[HSE06 ΔSCF on r2SCAN+rVV10 geometries] pristine monoclinic HfO2(-111), Cl atom (in Cl3Zr; bonded to Zr, and to Hf of the surface; one of 2 alike) of the adsorbed product of the step ZrCl4 → ZrCl3* + Cl*, coverage 0.76 per nm² (remark: not checked against measurements; the product may have lower forms): chemical shift ΔE_b of the chlorine 2p3/2 binding energy relative to chlorine bonded to zirconium in ZrCl4 vapour = -1.54 eV